We ran r2SCAN+rVV10 on a Cl atom (bonded to Si of the surface; Cl-surface Si 2.02 Å; one of 3 alike) of the adsorbed product of the step HfCl3* → HfCl2* + Cl* (earlier: HfCl4 dissociates at its bond to Cl) on bare (0001) face of beta-Si3N4 (areal coverage of 0.67 per square nanometer) (remark: the surface is metastable, as it has a lower form; the product may have lower forms) and found that its height above the adsorbate-free surface's top heavy atom is 1.6 Å. We ran r2SCAN+rVV10 on an O atom (in C4O4W; bonded to C; O-C 1.18 Å) of reacted W(CO)6 (split into C4O4W (on Ir) and 2 × CO (on Ir)) on bare Ir(111) (coverage 0.98 per nm²) (remark: other products may be lower) and found that its height above the adsorbate-free surface's top heavy atom is 2.9 Å. When an F atom (in C5HF6O2; bonded to C; F-C 1.33 Å; one of 3 alike) of reacted hexafluoroacetylacetone (enol) (split into C5HF6O2 (on Ga and O) and H (on O)) on bare β-Ga2O3(010) (coverage 0.73 per nm²) is calculated with r2SCAN+rVV10 (remark: the surface is metastable, as it has a lower form; other products may be lower), the height above the adsorbate-free surface's top heavy atom is 3.7 Å. We ran r2SCAN+rVV10 on a Cl atom (in Cl4Mo; bonded to Mo, and to Hf of the surface; Cl-Mo 2.50 Å, Cl-surface Hf 2.68 Å; one of 2 alike) of the adsorbed product of the step O-H* + MoCl5 → O-MoCl4* + HCl on HfO2(-111) (monoclinic, hydroxylated, 2.3 terminal OH nm⁻² + 2.3 bridging OH nm⁻²) (areal coverage of 0.76 per square nanometer) (remark: the product may have lower forms) and found that its height above the adsorbate-free surface's top heavy atom is 0.5 Å. We ran r2SCAN+rVV10 on an F atom (bonded to C; F-C 1.33 Å; one of 3 alike) of intact adsorbed hexafluorobutadiene on Al2O3(0001) (α phase, clean surface) (areal coverage of 0.73 per square nanometer) and found that its height above the adsorbate-free surface's top heavy atom is 2.0 Å. We ran r2SCAN+rVV10 on a Mo atom (in Cl2HMoO2; bonded to 2 O, H and 2 Cl, and to Ge of the surface) of reacted MoO2Cl2 (split into Cl2MoO (on Ge and H) and O (on Ge and Si)) on (OH + H)/Si0.5Ge0.5(100) (Si–OH and Ge–H on each dimer, alternate sides of the row) (areal coverage of 0.82 per square nanometer) (remark: one random arrangement of the alloy; other products may be lower) and found that its height above the adsorbate-free surface's top heavy atom is 0.4 Å. When a Cl atom (bonded to Zr, and to Ti of the surface; Cl-Zr 2.51 Å, Cl-surface Ti 2.45 Å; one of 2 alike) of intact adsorbed ZrCl4 on TiSi2(001) (Strukturbericht C54, clean surface) (areal coverage of 0.64 per square nanometer) is calculated with r2SCAN+rVV10 (remark: the thin slab distorts; the surface is metastable, as it has a lower form; partly dissociated, with a bond stretched by over 18%), the height above the adsorbate-free surface's top heavy atom is 2.5 Å. We ran r2SCAN+rVV10 on a Cl atom (bonded to Ta; Cl-Ta 2.31 Å; one of 4 alike) of intact adsorbed TaCl5 on CH3-terminated amorphous SiO2 (4.1 Si-CH3 nm⁻²) (areal coverage of 0.69 per square nanometer) (remark: one small patch, and a learned potential made the glass) and found that its height above the adsorbate-free surface's top heavy atom is 0.5 Å.